DFT results

compound & symmetry & system & method & remark & result \\
\hline
AlIn₃As₃Sb & R3m & - & GGA-PBEsol & doubtful & lattice thermal conductivity in the c direction at 300 K 6.151 W m⁻¹ K⁻¹ \\
Co₄MnEr & F4̄3m & - & PBEsol+DMFT & - & maximum long-time d-shell magnetic moment in the paramagnetic phase 3.756 μB; largest equal-time local magnetic moment of any d shell 3.871 μB \\
Cu2AlBS4 & I-4 & +1.6% biaxial strain in the (001) plane & r²SCAN & - & strain energy per atom 3.250 meV/atom; mean in-plane normal stress in the tension-positive convention 1.967 GPa \\
TlHgCuTe₃ & Cm & - & GGA-PBEsol & - & minimum optical phonon frequency ω_min at the Γ point (imaginary modes negative) 26.56 cm-1; directionally averaged lattice thermal conductivity κ_L at 300 K 2.251 W m⁻¹ K⁻¹; mean κ_lat of the monoisotopic crystal at T = 300 K 2.259 W m⁻¹ K⁻¹ \\